diffusion Monte Carlo on cohesion (with LDA's fixed nodes) gives Be2(BO3)F (R32) a DMC atomization energy per atom of 6.23 eV atom⁻¹.
diffusion Monte Carlo on cohesion (with LDA's fixed nodes) predicts that CaHBr (P4/nmm) has a DMC atomization energy per atom of 3.44 eV atom⁻¹.
diffusion Monte Carlo on cohesion (with LDA's fixed nodes) gives LaO2H (I4/mcm) a DMC atomization energy per atom of 5.63 eV atom⁻¹.
diffusion Monte Carlo on cohesion (with LDA's fixed nodes) predicts that ClF (P21/c) has a DMC atomization energy per atom of 1.28 eV atom⁻¹.
diffusion Monte Carlo on cohesion (with LDA's fixed nodes) predicts that Be3P2 (P42/nmc) has a DMC atomization energy per atom of 3.66 eV atom⁻¹.
diffusion Monte Carlo on cohesion (with LDA's fixed nodes) predicts that Be9BO9N (P3m1) has a DMC atomization energy per atom of 6.12 eV atom⁻¹.
diffusion Monte Carlo on cohesion (with LDA's fixed nodes) predicts that MgBe2N2 (P-3m1) has a DMC atomization energy per atom of 4.78 eV atom⁻¹.
diffusion Monte Carlo on cohesion (with LDA's fixed nodes) gives ZrNH (F-43m) a DMC atomization energy per atom of 5.75 eV atom⁻¹.
diffusion Monte Carlo on cohesion (with LDA's fixed nodes) gives Sc3SbS6 (R3) a DMC atomization energy per atom of 4.76 eV atom⁻¹.
diffusion Monte Carlo on cohesion (with LDA's fixed nodes) predicts that NaN3 (C2/m) has a DMC atomization energy per atom of 3.85 eV atom⁻¹.
diffusion Monte Carlo on cohesion (with LDA's fixed nodes) gives Y2O2Te (I4/mmm) a DMC atomization energy per atom of 6.68 eV atom⁻¹.
diffusion Monte Carlo on cohesion (with LDA's fixed nodes) predicts that Ca2Si (Fm-3m) has a DMC atomization energy per atom of 3.22 eV atom⁻¹.
diffusion Monte Carlo on cohesion (with LDA's fixed nodes) predicts that antiperovskite Mg3SbN has a DMC atomization energy per atom of 3.14 eV atom⁻¹.
diffusion Monte Carlo on cohesion (with LDA's fixed nodes) gives NaAgF4 (C2/m) a DMC atomization energy per atom of 2.93 eV atom⁻¹.
diffusion Monte Carlo on cohesion (with LDA's fixed nodes) gives anti-Ruddlesden–Popper Ca4As2O (I4/mmm) a DMC atomization energy per atom of 4.17 eV atom⁻¹.
diffusion Monte Carlo on cohesion (with LDA's fixed nodes) predicts that BeB7 (Cm) has a DMC atomization energy per atom of 5.75 eV atom⁻¹.